defect complex V_O + 2 H near the heterointerface of an amorphous SiO₂ film on amorphous InGaZnO₄, d_int = 6.3 Å (in a-InGaZnO₄, from interface #2) | TASK (remark: one site in one model; shallow levels aren't counted; the passivant doesn't stay bonded at the defect; includes a wider rearrangement of the stack; its depth differs with its charge) | lowest-formation-energy charge state with the Fermi level at the valence band edge of amorphous InGaZnO₄ 4 e | defect charge state with the Fermi level at the conduction band edge of amorphous InGaZnO₄ 2 e
V_O + S near the interface of a-Al₂O₃ on a-InGaZnO₄, d_int = 0.2 Å (in a-InGaZnO₄, from interface #1) | HISS (remark: one site in one model; shallow levels aren't counted; the passivant doesn't stay bonded at the defect; the defect moves or rebonds away from this site; includes a wider rearrangement of the stack; a more oxidized form may be more stable; its depth differs with its charge) | lowest-formation-energy charge state with the Fermi level at the valence band edge of amorphous InGaZnO₄ 6 e